amorphous HfO2 with 6.7 OH/nm², reaction O-H* + HfCl4 → O-HfCl3* + HCl at a full inhibitor layer of benzenethiol (bound by PhSH + OH* → C6H5S* + H2O; 4.2 per nm²), 10 Pa gas pressure, 1.19 nm² cell; transition-state theory on r2SCAN+rVV10 (remark: not checked against measurements; from a constrained structure, not a true saddle; one patch of a glass that a learned potential made; other bonds change too; with estimated vibrations); log10 of the prefactor of the reaction from the adsorbed state in s⁻¹ (250 °C): 13.2; log10 of the rate constant of the reaction from the adsorbed state in s⁻¹ (250 °C): -5.0
reaction CH2CHCHCHO* + O* → CH2CHCHCO* + OH* on the Ir(211) surface; harmonic transition-state theory on r2SCAN+rVV10//rev-vdW-DF2 (remark: the same calculation in rev-vdW-DF2 missed its lab check on barriers; a much lower path may exist); log10 of the forward rate constant in s⁻¹ (200 °C, per site at unit coverages): -11.9; log10 of the forward rate constant in s⁻¹ (300 °C, per site at unit coverages): -7.5; log10 of the forward rate constant in s⁻¹ (400 °C, per site at unit coverages): -4.5; log10 of the backward rate constant in s⁻¹ (300 °C, per site at unit coverages): -5.1
SiH3(NMe2) adsorbed on Si0.5Ge0.5(100), with OH on each dimer's Si and H on its Ge, on alternate sides of the row, molecular adsorbate, areal density 0.82 nm⁻²; ωB97M-V//r2SCAN+rVV10 (remark: not checked against measurements; one random arrangement of the alloy); adsorption energy (negative if bound): -0.69 eV
HfZrO4 (Pc), Co on Hf's site, net spin 2 μB at charge +1 and 3 μB at charge 0, in a metastable form at charge 0; DFT-HSE06 (remark: the same atoms are lower as another defect; such values missed their lab check); relaxation energy (charge +1, from the geometry of charge 0): 1.20 eV; Huang Rhys factor (charge +1, from the geometry of charge 0): 30; effective phonon energy (charge +1, along the +1/0 configuration coordinate): 34 meV; relaxation energy (charge 0, from the geometry of charge +1): 1.28 eV; Huang Rhys factor (charge 0, from the geometry of charge +1): 35; effective phonon energy (charge 0, along the +1/0 configuration coordinate): 31 meV
gaseous ScCl, name: scandium monochloride; B2GP-PLYP-D3(BJ)//ωB97X-D3(BJ) (remark: not checked against measurements); anion vertical detachment energy: 1.18 eV
porous organosilicate glass (SiCOH) with two methyl groups to three Si (modelled as Si27C18O45H54), reaction Si-CH3 + NH3 → Si-NH2 + CH4 of one molecule with one Si-CH3 bond, at one 1.84 Å bond picked as typical, with the attacked Si bonded to 3 O and 1 C, and the leaving C to 3 H and 1 Si at angles of 111°, 111° and 112° to the bond; r2SCAN+rVV10 (remark: not checked against measurements; the glass is a bond-switching model); energy of the molecule beside the bond before it reacts (relative to the free gas and the empty glass): -0.28 eV
amorphous SiO2 with 4.1 OH/nm², full inhibitor layer of hexamethyldisilazane (bound by SiMe3(NHSiMe3) + H* → SiC3H9* + SiC3H11N), grafting density 2.8 molecules/nm², 1.45 nm² simulation cell; r2SCAN+rVV10 (remark: one patch of a glass that a learned potential made; the slab has a lower form); mean length of the Si-O bonds to the surface: 1.67 Å; mean Bader charge of a molecule's largest adsorbed fragment: 0.87 e; change in the cell's dipole moment from the uninhibited surface (positive if its positive end points outward): 0.54 e Å
amorphous InGaZnO4, Ga atom (bonded to 5 O; 3.72 Å from the defect) at an O vacancy holding one H (charge +1; as H on metal; the missing O was bonded to 2 Ga and 1 Zn; nearest metals Ga at 1.8 Å, Zn at 2.0 Å, Ga at 2.8 Å, In at 2.9 Å and In at 3.4 Å); DFT-r2SCAN (remark: such values missed their lab check; a learned potential made the glass; includes a lasting rearrangement of the glass); quadrupole coupling C_Q of ⁷¹Ga: -13.1 MHz; field-gradient asymmetry η: 0.41
silicon (space group Fd-3m) substitutionally doped with gallium to 7.7×10²⁰ atoms/cm³ (1.56 atomic percent), periodic neutral impurities, r2SCAN lattice of the undoped host, spin-orbit coupling neglected; HSE06 on r2SCAN geometries (remark: this method missed its lab check); optical effective mass of the holes: 0.369 m_e; unscreened plasma energy: 1.70 eV
complex formation equilibrium [Fe(H2O)6]³⁺ + C7H3NO4²⁻ ⇄ [Fe(C7H3NO4)(H2O)3]⁺ + 3 H2O in aqueous medium, ligand, in any protonation state: dipicolinate; LC-ωPBE-D3(BJ)/SMD//B3LYP-D4 with no outer waters (remark: the same calculation in ωB97M-V/SMD missed its lab check; the method's mean absolute error on like measurements is 8.8 log units); log10 of the binding constant at 25 °C: 35.2
Fe5 cluster on Ru(0001), lowest-energy flat-lying configuration; r2SCAN+rVV10 (remark: its magnetic state differs between methods); shortest Fe-Fe distance within the cluster: 2.57 Å; shortest distance to a surface Ru atom: 2.41 Å; net Bader charge on the cluster: 1.40 e; net Hirshfeld spin moment on the cluster: 16.6 μB; adhesion energy against the free cluster frozen in this shape (positive if bound): 15.01 eV
t-ZrO2 (001) slab in vacuum (P42/nmc, 6 cation layers), indices based on a 3.6 × 3.6 × 5.2 Å unit cell, Cl substituted for 1 O per 26 Å² on each face, 2 Cl per O removed; one-shot HSE06 on r2SCAN+rVV10 orbitals and geometries (remark: not checked against measurements; it may have no barrier to the lower form; only metastable); surface energy (mean of both faces, relative to the crystal and free HCl and H2O at 0 K): 1.18 J/m²; energy relative to the bulk monoclinic (P21/c) phase and free HCl and H2O at 0 K: 412.8 meV per cation; energy change from the bare film (per O replaced by 2 Cl, taking up HCl and giving off H2O, negative if favorable): -0.150 eV; change in ionisation energy from the bare film (from the bulk band edge, mean of both faces): 1.31 eV
NH2/NH-terminated amorphous Si3N4 (4.3 NH2/nm², 4.3 NH/nm²), reaction N-H* + Hf(MeCp)2Me(OMe) → N-Hf(MeCp)2(OMe)* + CH4 (Hf(MeCp)2Me(OMe) = methoxo(methyl)bis(methylcyclopentadienyl)hafnium) at a full inhibitor layer of acetic acid (bound by AcOH + NH2* → C2H3O2* + NH3; 4.3 per nm²), less one molecule per cell,, A = 1.16 nm² per cell; HSE06-D3(BJ)//r2SCAN+rVV10 (remark: not checked against measurements; a spectator ligand has slipped on or left its metal; its edge-sharing tetrahedra may be unusually reactive; one patch of a glass that a learned potential made; the slab has a lower form); transition-state energy (relative to the separated reactants): 1.13 eV; activation barrier (from the adsorbed state): 2.24 eV; shift of the transition-state energy by the inhibitor (inhibited less uninhibited surface, each at its best site): 1.21 eV; reaction energy (from the separated reactants to the adsorbed products): -1.04 eV; reaction energy (from the separated reactants to the separated products): -1.02 eV
amorphous Al2O3 with 7.2 OH/nm², 1-octanethiol adsorbed, A = 2.22 nm² per cell; transition-state theory on HSE06-D3(BJ)//r2SCAN+rVV10 (remark: not checked against measurements; one patch of a glass that a learned potential made; the slab has a lower form); Arrhenius activation energy of molecular desorption (250 °C): 1.29 eV; log10 of the rate constant of molecular desorption in s⁻¹ (150 °C): 4.0; log10 of the rate constant of molecular desorption in s⁻¹ (250 °C): 7.0; log10 of the rate constant of molecular desorption in s⁻¹ (350 °C): 9.0; log10 of the rate constant of molecular desorption in s⁻¹ (450 °C): 10.4
adlayer of atomic Ni on Ni-terminated δ-Ni2Si(100) (axes b < a < c), in-plane cell area 1.05 nm²; RPBE//rev-vdW-DF2 (remark: not checked against measurements); mean formation energy per adsorbate (1.0 per nm², against Ni(s)): -0.08 eV; mean formation energy per adsorbate (22.9 per nm², against Ni(s)): 0.17 eV
RuAl (ruthenium aluminide) (Pm-3m, #221), one-dimensional strain normal to (110), laterally clamped; DFT-PBEsol; true tensile stress (at 1.2% tensile strain): 4.41 GPa; true tensile stress (at 3% tensile strain): 10.3 GPa; true tensile stress (at 6% tensile strain): 18.6 GPa; true tensile stress (at 9% tensile strain): 24.9 GPa; true tensile stress (at 12% tensile strain): 29.7 GPa; true tensile stress (at 15% tensile strain): 33.2 GPa
Heusler LuCu2In (Fm-3m), (001) top surface, current along [110], single crystal with fully diffuse surfaces; r2SCAN + a Boltzmann size-effect model (remark: not checked against measurements; its bulk resistivity comes from a calculation that missed its lab check); thin-film resistivity at 295 K (5 nm thick): 24.5 μΩ cm; thin-film resistivity at 295 K (10 nm thick): 19.4 μΩ cm; thin-film resistivity at 295 K (20 nm thick): 16.6 μΩ cm
gas-phase reaction Cu(hfac)(PH3) → Cu(hfac) + PH3, hfac: hexafluoroacetylacetonato; a collision-limit estimate on r2SCAN-D4//PBE0-D3(BJ) (remark: not checked against measurements); log10 of an upper bound on the high-pressure rate constant in s⁻¹ (200 °C): -2.8; log10 of an upper bound on the high-pressure rate constant in s⁻¹ (300 °C): 0.6; log10 of an upper bound on the high-pressure rate constant in s⁻¹ (400 °C): 2.9
gaseous GaF(NH2), name: amidofluorogallium; B2GP-PLYP-D3(BJ)//ωB97X-D3(BJ) (remark: not checked against measurements); vertical ionization energy: 9.09 eV; adiabatic ionization energy: 7.84 eV; vertical electron affinity: 1.59 eV; adiabatic electron affinity: 2.04 eV; anion vertical detachment energy: 2.42 eV
monoclinic gallium oxide, Bi_Ga, charge 0, on the Ga site with 6 O at 1.94 to 2.07 Å, atom: Bi with 6 O at 2.22 to 2.37 Å, part of the defect; r2SCAN ΔSCF (remark: such values missed their lab check, which had only other elements; the frozen core may make Bi's shifts too large); initial-state part of the Bi 4f shift (relative to Bi on Ga's site at charge +2): -2.23 eV
gas-phase dissociative electron attachment e⁻ + MnCpF → MnCp + F⁻; r2SCAN-D4//ωB97X-D3(BJ) (remark: not checked against measurements); thermochemical threshold energy at 0 K: 2.10 eV
c-silicon, Ti_i, energetically preferred configuration in each charge state; DFT-HSE06; lowest principal value of the elastic dipole (positive if it expands the crystal) (charge 0): 3.2 eV; middle principal value of the elastic dipole (positive if it expands the crystal) (charge 0): 3.5 eV; highest principal value of the elastic dipole (positive if it expands the crystal) (charge 0): 3.5 eV
Si + Co system (two neutral atoms in free space), lowest electronic state found, head-on collision, vs. center-of-mass energy; scalar-relativistic PBE0 (remark: not checked against measurements); distance of closest approach (at 1000 eV): 0.4533 Å; distance of closest approach (at 3000 eV): 0.3004 Å
epitaxial V strained to the in-plane lattice of Pt(100), 3 ML thick; r2SCAN+rVV10; work function: 3.63 eV; shortest distance from the first layer to substrate Pt: 2.60 Å; Bader charge per atom of the first layer: 0.56 e; magnitude of the top layer's Hirshfeld spin moment per atom: 1.60 μB; top layer's d-band centre relative to the Fermi level: 0.73 eV